ZnTe:In (F-43m, N_In = 5.6×10²⁰ cm⁻³, 3.12% of Zn sites), regular array of uncharged dopant atoms, r2SCAN+rVV10-optimized cell of the undoped host, spin-orbit effects omitted
functional: TASK on r2SCAN geometries
remark: not checked against measurements
calculated mean energy of the minority-spin In s level in the gap (above the valence band edge): 2.62 eV
calculated bottom of the minority-spin In s level in the gap (above the valence band edge): 2.31 eV
calculated top of the minority-spin In s level in the gap (above the valence band edge): 2.70 eV
filling of the minority-spin In s level in the gap: 0.0 %
share on In of the minority-spin In s level in the gap: 35 %